At the r²SCAN on HSE06 geometries level, Pd on Ga's site in wurtzite GaN (space group P63mc) (charge 0, spin 3/2, about C3v symmetry) shows a summed spin population Σρ(Ga) of 0.07 electrons, a summed spin population Σρ(N) of 1.55 electrons and a summed spin population Σρ(Pd) of 1.38 electrons.